Computed values

## Cu4YMg (space group F-43m), neutral Y-on-Mg antisite defect (Y_Mg), 24-atom cell
r2SCAN results
mean outward displacement of first-shell atoms from the defect site: 0.022 angstrom
max. displacement of host atoms: 0.076 angstrom

## Zn3CuHf4 (space group P4/mmm), neutral Cu-on-Hf antisite defect (Cu_Hf) (14-fold site), 32-atom cell
r2SCAN results
mean outward displacement of first-shell atoms from the defect site: -0.106 angstrom
max. displacement of host atoms: 0.237 angstrom

## Ga5P4Sb (space group Cm), neutral P vacancy (site 3 of 4), 30-atom cell
r2SCAN results
mean outward displacement of first-shell atoms from the defect site: -0.157 angstrom
max. displacement of host atoms: 0.502 angstrom

## CaLa2CBi (space group P4/mmm), neutral Bi-on-Ca antisite defect (Bi_Ca), 30-atom cell
r2SCAN results
mean outward displacement of first-shell atoms from the defect site: 0.150 angstrom
max. displacement of host atoms: 0.408 angstrom

## TiCrAgS4 (space group P2/m), neutral Ti vacancy (V_Ti), 28-atom cell
r2SCAN results
mean outward displacement of first-shell atoms from the defect site: -0.039 angstrom
max. displacement of host atoms: 0.681 angstrom

## LaMgSb2 (space group P4/nmm), neutral Sb vacancy (V_Sb) (4-fold site), 32-atom cell
r2SCAN results
mean outward displacement of first-shell atoms from the defect site: -0.248 angstrom
max. displacement of host atoms: 0.249 angstrom

## GaZr4Si (space group I422), neutral Zr vacancy (V_Zr), 24-atom cell
r2SCAN results
mean outward displacement of first-shell atoms from the defect site: 0.002 angstrom
max. displacement of host atoms: 0.168 angstrom

## RhMo5Nb6 (space group C2/m), neutral Mo vacancy (V_Mo) (site 3 of 3), 24-atom cell
r2SCAN results
mean outward displacement of first-shell atoms from the defect site: -0.037 angstrom
max. displacement of host atoms: 0.042 angstrom

## Al4NP2As (space group Cm), neutral N-on-As antisite defect (N_As), 32-atom cell
PBEsol results
mean outward displacement of first-shell atoms from the defect site: -0.401 angstrom
max. displacement of host atoms: 0.421 angstrom

## CuPt3Ca3 (space group Cmcm), neutral Ca vacancy (V_Ca) (14-fold site), 42-atom cell
r2SCAN results
mean outward displacement of first-shell atoms from the defect site: -0.027 angstrom
max. displacement of host atoms: 0.205 angstrom

## Bi4As2S3 (space group P-3m1), neutral As-on-S antisite (6-fold site), 36-atom cell
r2SCAN+D3(BJ) results
mean outward displacement of first-shell atoms from the defect site: -0.010 angstrom
max. displacement of host atoms: 0.051 angstrom

## Zn4Cu3La2Mg (space group P-4m2), neutral Cu vacancy (V_Cu) (8-fold site), 30-atom cell
r2SCAN results
remark: doubtful: the cells may differ in a second way, such as a distortion that only some of them made, so their differences needn't come from the stated change
mean outward displacement of first-shell atoms from the defect site: 0.144 angstrom
max. displacement of host atoms: 0.249 angstrom